Calculated properties

ReSe₄Ti (space group P-6m2)
functional: DFT (LDA)
density of states within about 0.2 eV of the Fermi level: 0.752 states/eV per atom
largest spin moment on one atom: 0.000 μB

GeS₄Sb₂, sheet, on the lattice of GeSb2Se4
functional: rev-vdW-DF2
remark: doubtful
density of states within about 0.2 eV of the Fermi level: 0.136 states/eV per atom

I₃K (space group I4/mmm)
functional: vdW-DF
remark: doubtful
density of states within about 0.2 eV of the Fermi level: 1.028 states/eV per atom

Al₂CoIr (space group P4/mmm)
functional: DFT-PBE
density of states within about 0.2 eV of the Fermi level: 0.286 states/eV per atom
mean Fermi velocity: 4.380 10⁵ m/s
spin polarisation near the Fermi level: 30.20 %
largest spin moment on one atom: 0.348 μB

AuIrMo₆ (space group Pm-3), +3% biaxial strain in the (110) plane
functional: DFT-r2SCAN
density of states within about 0.2 eV of the Fermi level: 0.974 states/eV per atom

GeSi₃Ti₃V (space group Pm), -1% biaxial strain in the (010) plane
functional: DFT-PBEsol
density of states within about 0.2 eV of the Fermi level: 0.637 states/eV per atom
energy relative to the unstrained cell: 1.866 meV/atom
mean in-plane stress, positive in tension: -2.079 GPa

B₃Ru₂ (space group P6₃/mmc)
functional: DFT-PBE
density of states within about 0.2 eV of the Fermi level: 0.209 states/eV per atom

YAl2Ge2 (space group P-3m1)
functional: DFT-PBEsol
density of states within about 0.2 eV of the Fermi level: 0.307 states/eV per atom
Drude plasma energy (mean over directions): 4.741 eV
Drude plasma energy (in the basal plane): 5.650 eV
Drude plasma energy (along c): 1.894 eV
resistivity times mean free path, ρλ (mean over directions): 17.79 10⁻¹⁶ Ω m²
resistivity times mean free path, ρλ (in the basal plane): 12.72 10⁻¹⁶ Ω m²

STeTi, sheet
functional: DFT-PBEsol
density of states within about 0.2 eV of the Fermi level: 0.298 states/eV per atom

HfSi₄TaZr₂ (space group Pmmm)
functional: DFT-r2SCAN
density of states within about 0.2 eV of the Fermi level: 0.449 states/eV per atom

Ni₂P₂Th (space group P4/nmm), +1.5% biaxial strain in the (100) plane
functional: DFT-r2SCAN
density of states within about 0.2 eV of the Fermi level: 0.416 states/eV per atom
energy relative to the unstrained cell: 5.031 meV/atom
mean in-plane stress, positive in tension: 3.519 GPa

Hf4Al2CN (space group P-3m1)
functional: DFT-PBEsol
density of states within about 0.2 eV of the Fermi level: 0.332 states/eV per atom